Task: estimate the r2SCAN with HSE06 band edges result for V_Zn in cubic ordered Mg0.75Zn0.25O in Pm-3m (in the growth that favours it most) (remark: further charges may be stable).
Answer: formation energy for E_F in the middle of the band gap 0.45 eV

Task: estimate the r2SCAN result for a (101) slab of tetragonal Ca2NiN2 (calcium nickel nitride) in I4/mmm (Ca-terminated, with N beneath).
Answer: directionally averaged tensile surface stress 0.0 N/m

Task: estimate the r2SCAN result for a (010) slab of triclinic CO7SiY2 in P-1 (terminated by O (out of OC), with C (out of OC) and O beneath, from the bulk band edges).
Answer: conduction band minimum below the vacuum level 2.36 eV

Q: What does r2SCAN with HSE06 band edges give for Mg_Cu in tetragonal barium copper sulfur fluoride in P4/nmm (in the growth that favours it most)?
A: The formation energy for E_F in the middle of the band gap is 1.85 eV.